{"formula": "free-standing (101) slab of polar orthorhombic (Pca21) ZrO2 with 6 cation layers", "case": "polar axis c, bare", "xc": "r2SCAN+rVV10", "remark": "not checked against measurements; it may have no barrier to the lower form; only metastable", "interplanar spacing of cation planes 1 and 2, indexed from the surface the polarization points toward [Å]": 1.381, "interplanar spacing of cation planes 2 and 3, indexed from the surface the polarization points toward [Å]": 2.046, "interplanar spacing of cation planes 3 and 4, indexed from the surface the polarization points toward [Å]": 1.761, "interplanar spacing of cation planes 4 and 5, indexed from the surface the polarization points toward [Å]": 1.948, "interplanar spacing of cation planes 5 and 6, indexed from the surface the polarization points toward [Å]": 1.614}
{"formula": "a free-standing (001) film of 6 cation layers cut from polar orthorhombic (Pca21) Hf0.5Zr0.5O2", "case": "polar axis c, Hf and Zr in alternate planes, with 1 HCl taken up on each face per 26 Å² cell, faces named by its polarization as cut", "xc": "r2SCAN+rVV10", "remark": "not checked against measurements; the film left that phase as it relaxed, and what it became depends on the search", "interplanar spacing of cation planes 1 and 2, indexed from the surface the polarization points toward [Å]": 2.308, "interplanar spacing of cation planes 2 and 3, indexed from the surface the polarization points toward [Å]": 2.834, "interplanar spacing of cation planes 3 and 4, indexed from the surface the polarization points toward [Å]": 2.300, "interplanar spacing of cation planes 4 and 5, indexed from the surface the polarization points toward [Å]": 2.833, "interplanar spacing of cation planes 5 and 6, indexed from the surface the polarization points toward [Å]": 2.309}
{"formula": "self-supporting (101)-cut sheet of tetragonal anatase (I41/amd) TiO2 made up of 4 layers of cations", "case": "2×1 cell, with 2 H2O taken up on each face per 39 Å² cell", "xc": "r2SCAN+rVV10", "remark": "not checked against measurements", "cation sublattice layer spacing L1–L2 (L1 at the surface, both faces averaged) [Å]": 3.528, "cation sublattice layer spacing L2–L3 (L1 at the surface, both faces averaged) [Å]": 3.500}
{"formula": "isolated slab with 3 metal-atom layers built from bulk antipolar Pbca HfO2 in the (011) orientation", "case": "indexed on a 10.0 × 5.2 × 5.0 Å cell, bare", "xc": "r2SCAN+rVV10", "remark": "not checked against measurements; the film left that phase as it relaxed, and what it became depends on the search", "cation sublattice layer spacing L1–L2 (L1 at the surface, both faces averaged) [Å]": 1.566}